HSE06 predicts that LaInAl3 (I4mm) has a lowest zone-center optical phonon frequency (negative if imaginary) of 61.44 1/cm.
SG4 gives chalcopyrite cadmium tin arsenide (remark: without LO-TO splitting) a highest-frequency Γ mode without LO–TO splitting of 225 1/cm.
r2SCAN gives MoAl (P4/nmm, no. 129) a DOS within ~0.2 eV of E$_{F}$ of 0.447 states/eV per atom, a mean magnitude of the group velocity on the Fermi surface of 4.925 10⁵ m/s, a Drude ħω_p (rms average over x, y and z) of 4.607 eV, an intraband plasma energy for polarisation parallel to the basal plane of 5.082 eV, a ħω_p,c of 3.468 eV and a direction-averaged resistivity scaling figure of merit (ρ$_{0λ}$) of 12.99 10⁻¹⁶ Ω m².
r2SCAN predicts that InFeBr$_{6}$ (P$\bar{1}$, no. 2) has a V/N of 28 A^3/atom.
r2SCAN predicts that Mg$_{3}$Pd$_{4}$In$_{2}$ (P$\bar{3}$m1, no. 164) has a resistivity ρ at 300 K of 9 μΩ·cm.
HSE06 predicts that Ir$_{2}$CuZn$_{5}$ (I4/mmm, no. 139) (in the unit cell of Ni$_{2}$CuZn$_{5}$) has a DOS within ~0.2 eV of E$_{F}$ of 0.318 states/eV per atom.
optB88-vdW gives HfSSe (P6$_{3}$mc, no. 186) a calculated bandgap of 0.8 eV.
LDA gives Y$_{2}$IrPdC (P4/mmm, no. 123) a formation energy per atom of -0.7 eV per atom.
PBEsol predicts that HfIr$_{2}$Ga (I4/mmm, no. 139) (-2.4% equibiaxial strain in (001)) has a DOS within ~0.2 eV of E$_{F}$ of 0.310 states/eV per atom, a mean magnitude of the group velocity on the Fermi surface of 7.572 10⁵ m/s, an E$_{strained}$ − E$_{unstrained}$ of 17.68 meV atom⁻¹ and an average in-plane stress (σ$_{xx}$ + σ$_{yy}$)/2 (tensile > 0) of -7.499 GPa.
HSE06 predicts that HfVSn (I4/mmm) (remark: without LO-TO splitting) has a highest-frequency Γ mode without LO–TO splitting of 290 1/cm.
r2SCAN predicts that HfZr$_{2}$TiO$_{8}$ (I$\bar{4}$2m, no. 121) (-1% equibiaxial strain in (001)) has an E$_{strained}$ − E$_{unstrained}$ of 3.656 meV atom⁻¹ and an average in-plane stress (σ$_{xx}$ + σ$_{yy}$)/2 (tensile > 0) of -5.394 GPa.
LDA gives Ni$_{5}$GaAs (P4/mmm, no. 123) a DOS within ~0.2 eV of E$_{F}$ of 0.221 states/eV per atom.
PET-MAD-S 1.6+D3(BJ) (machine-learned potential) predicts that BiSAt (P2$_{1}$/m, no. 11) (+3% axial strain in the [100] direction) has a lowest zone-center optical phonon frequency (negative if imaginary) of 35.00 1/cm.
HLE17 gives Zr$_{3}$S$_{2}$Se$_{4}$ (P3m1, no. 156) an electron effective mass m* of 0.69 m_0.
HSE06 gives Sn$_{2}$C$_{3}$Si$_{3}$ (Cmm2, no. 35) (remark: without LO-TO splitting) a highest-frequency Γ mode without LO–TO splitting of 1208 1/cm.
mBEEF predicts that ScZrRuZn (F$\bar{4}$3m, no. 216) (remark: doubtful) has a mean magnitude of the group velocity on the Fermi surface of 3.660 10⁵ m/s.